First-principles data

Cd6S3SeTe2 (P3m1)
functional: HSE
formation energy: -0.68 eV/atom